rev-vdW-DF2 predicts that EtOH adsorbed on TiN(111), with a full layer of O in the places of the next N (coverage 1.08 per nm², intact) (remark: an idealized termination) has a shortest bond from adsorbate O to surface Ti of 2.21 angstrom. rev-vdW-DF2 gives O₃ on the bare (001) surface of TiSi₂ in the C54 structure (coverage 0.64 per nm², reacted: split into 3 × O (on Si and Ti), 2 O-O bonds opened) (remark: may include a relaxation of the slab itself; the thin slab distorts; the surface is metastable, as it has a lower form) a shortest bond from adsorbate O to surface Ti of 1.87 angstrom. r2SCAN+rVV10 predicts that butanal adsorbed on hydroxylated anatase TiO2(001), with 4.7 terminal OH per nm² (non-dissociative adsorption, θ = 0.78 nm⁻²) (remark: the real surface's reconstruction is left out; at best metastable, as a reacted form is lower in r2SCAN+rVV10; a bond of the surface opens) has a shortest bond from adsorbate O to surface Ti of 1.86 angstrom, a shortest bond from adsorbate C to surface O of 1.47 angstrom, a largest Δd(C-O) on adsorption of 0.173 angstrom, a largest Δd(C-H) on adsorption of -0.019 angstrom and a largest adsorption-induced change in C-C bond length of 0.015 angstrom.